{"formula": "MgLaPd2Al", "sg": "#129", "case": "(100) slab, 8.5 Å thick film", "xc": "HSE", "calculated energy band gap [eV]": 0.0}
{"formula": "CaPtSi", "sg": "#198", "case": "(001) slab, 6.3 Å thick film", "xc": "GGA-PBEsol", "work function Φ [eV]": 3.9}